- LiGe2P3 [Cmc21], (010) surface: DFT (r2SCAN) surface energy 0.56 J/m²
- C12 Ca5 Fe4 Mg1 O36 [No. 2]: DFT (r2SCAN) magnetic moment 0.00 μB per atom
- wurtzite HgS [P63mc]: r²SCAN+rVV10 magnetic moment 0.00 μB per atom
- NaRaP [Pnma], (100) surface: DFT (r2SCAN) surface energy 0.51 J/m²
- C1 Ca1 Ti1 [No. 147]: DFT (r2SCAN) volume 19.3 Å³ per atom
- CsRbKAuPb3Sn [P21/m]: r²SCAN+rVV10 formation energy -0.36 eV per atom
- C2 Li1 N4 Ti1 [No. 60]: DFT (r2SCAN) magnetic moment 0.12 μB per atom
- FrNdCdPo3 [Cmcm]: r²SCAN+rVV10 shear modulus 12 GPa, Young's modulus 30 GPa
- O3 Sc2 [No. 167]: diffusion Monte Carlo on cohesion (with LDA's fixed nodes, against r²SCAN) correction by diffusion Monte Carlo to the cohesive energy -0.09 eV per atom
- La2 O7 W1 [No. 2]: r²SCAN+rVV10 formation energy -2.94 eV per atom
- Ag1 Sn2 Te2 Tl1 [No. 156]: HSE06 with spin-orbit coupling excess of the least direct gap over the band gap by HSE06 with spin-orbit coupling 0.09 eV, narrowing of HSE06's band gap by spin-orbit coupling -0.19 eV, band gap by HSE06 without spin-orbit coupling 0.00 eV
- La1 S4 V1 [No. 2]: r²SCAN+rVV10 volume 20.2 Å³ per atom
- FeMoF6 [Imma], (011) surface: r²SCAN+U surface energy 0.58 J/m²
- Ag5 Al1 S4 [No. 82]: r²SCAN+rVV10 volume 19.4 Å³ per atom
- La2ScGa6 [P-6m2]: DFT (r2SCAN) volume 22.0 Å³ per atom
- Ba1 Co2 O5 Ru1 [No. 1]: r²SCAN+U formation energy -1.69 eV per atom